DFT results

| crystal | space group | method | result | experiment |
|---|---|---|---|---|
| Zr2N2Se | P63/mmc, #194 | r²SCAN | density 6.27 g/cm³; energy above competing phases -155 meV/atom; cohesive energy 6.59 eV/atom | - |
| Al4SiC4 | Pnma, #62 | r²SCAN | density 3.04 g/cm³; cohesive energy 5.70 eV/atom | Al4SiC4 (hexagonal, P63mc): density 3.03 g/cm³ |
| LaVGe3 | P63/mmc, #194 | r²SCAN | density 6.86 g/cm³; energy above competing phases -45 meV/atom; cohesive energy 4.69 eV/atom; states at Fermi level 0.12 per eV per atom | - |
| HfTi3 | P6/mmm | r²SCAN | density 7.16 g/cm³; energy above competing phases 8 meV/atom; cohesive energy 5.11 eV/atom; states at Fermi level 0.61 per eV per atom | - |
| cubic antiperovskite Ca3SbN | - | r²SCAN+rVV10 | density 3.77 g/cm³; energy above competing phases -136 meV/atom; cohesive energy 4.18 eV/atom | - |
| NaP5 | Pnma | r²SCAN | density 2.33 g/cm³; energy above competing phases 10 meV/atom; cohesive energy 3.25 eV/atom | - |
| NaCdVO4 | Cmcm, #63 | r²SCAN | density 4.44 g/cm³; energy above competing phases -35 meV/atom; cohesive energy 4.80 eV/atom | - |
| CaCo2H6 | P6/mmm, #191 | r²SCAN | density 3.82 g/cm³; energy above competing phases 90 meV/atom; cohesive energy 3.07 eV/atom; states at Fermi level 0.28 per eV per atom | - |
| K2V3O8 | P4bm | r²SCAN | density 2.88 g/cm³; cohesive energy 5.54 eV/atom | - |
| SnVO2 | C2/m, #12 | r²SCAN | density 6.17 g/cm³; energy above competing phases 129 meV/atom; cohesive energy 5.29 eV/atom; states at Fermi level 0.15 per eV per atom | - |
| Hf4CN3 | R-3m, #166 | r²SCAN | density 13.48 g/cm³; energy above competing phases 23 meV/atom; cohesive energy 7.65 eV/atom; states at Fermi level 0.26 per eV per atom | - |
| TiRhAs | Pnma, #62 | r²SCAN | density 8.36 g/cm³; energy above competing phases 53 meV/atom; cohesive energy 5.29 eV/atom; states at Fermi level 0.14 per eV per atom | - |
| SrTe2 | I4/mcm | r²SCAN+U+rVV10 | density 5.51 g/cm³; energy above competing phases 13 meV/atom | - |
| Th5AsS4 | Immm, #71 | r²SCAN | density 9.36 g/cm³; energy above competing phases 9 meV/atom; cohesive energy 6.38 eV/atom; states at Fermi level 0.62 per eV per atom | - |
| TiPd3Pt4 | I4/mmm, #139 | r²SCAN | density 15.74 g/cm³; energy above competing phases 4 meV/atom; states at Fermi level 0.98 per eV per atom | - |
| Y2V2O7 | Fd-3m | r²SCAN+U | density 5.20 g/cm³; energy above competing phases 40 meV/atom | - |
| ordered ZnSe0.5S0.5 | I-42d, #122 | r²SCAN | density 4.76 g/cm³; energy above competing phases 6 meV/atom | - |
| CdInAsS | R3m | r²SCAN | density 5.13 g/cm³; energy above competing phases 20 meV/atom; cohesive energy 2.90 eV/atom | - |
| K2Ti(OH)6 | R-3 | r²SCAN | density 2.57 g/cm³; energy above competing phases 6 meV/atom; cohesive energy 4.21 eV/atom | - |
| zinc-blende InP | F-43m | r²SCAN+rVV10 | density 4.75 g/cm³; cohesive energy 3.45 eV/atom | density 4.81 g/cm³ (cubic, 300 K), cohesive energy 630 kJ/mol, or 3.26 eV per atom (heats of formation) |
| Hf6Co23 | Fm-3m | r²SCAN | density 10.84 g/cm³; energy above competing phases -26 meV/atom; cohesive energy 5.28 eV/atom; states at Fermi level 0.69 per eV per atom | - |
| CeFe2Al10 | Cmcm, #63 | r²SCAN | density 4.27 g/cm³; energy above competing phases -5 meV/atom; cohesive energy 4.09 eV/atom; states at Fermi level 0.25 per eV per atom | - |
| YPtBi | F-43m, #216 | r²SCAN | density 10.87 g/cm³; energy above competing phases -173 meV/atom; cohesive energy 5.20 eV/atom; states at Fermi level 0.01 per eV per atom | - |
| Sr2TeF2 | P-3m1, #164 | r²SCAN | density 4.63 g/cm³; energy above competing phases 111 meV/atom; cohesive energy 4.77 eV/atom | - |
| Sr3Ni7N4 | Immm, #71 | r²SCAN | density 5.50 g/cm³; energy above competing phases 38 meV/atom; cohesive energy 4.46 eV/atom; states at Fermi level 0.35 per eV per atom | - |
| Sc3RuC4 | Immm, #71 | r²SCAN | density 5.13 g/cm³; energy above competing phases -93 meV/atom; cohesive energy 6.69 eV/atom; states at Fermi level 0.33 per eV per atom | - |
| NaPd5Si2 | I4/mmm, #139 | r²SCAN | density 8.54 g/cm³; energy above competing phases 179 meV/atom; states at Fermi level 0.32 per eV per atom | - |
| V2B | I4/mcm, #140 | r²SCAN | density 6.00 g/cm³; energy above competing phases 55 meV/atom; cohesive energy 5.79 eV/atom; states at Fermi level 0.58 per eV per atom | - |
| ZrTi2Ga4 | I4/mmm, #139 | r²SCAN | density 6.68 g/cm³; energy above competing phases -6 meV/atom; cohesive energy 4.35 eV/atom; states at Fermi level 0.61 per eV per atom | - |
| double perovskite Sr2ZnTeO6 | I4/m, #87 | r²SCAN | density 6.14 g/cm³; energy above competing phases 6 meV/atom; cohesive energy 4.67 eV/atom | - |
| RbHCl2 | I4/mcm | r²SCAN | density 2.49 g/cm³; energy above competing phases -22 meV/atom; cohesive energy 2.87 eV/atom | - |
| BiMnO(AsO4) | P-1, #2 | r²SCAN+U | density 6.25 g/cm³; energy above competing phases -29 meV/atom | - |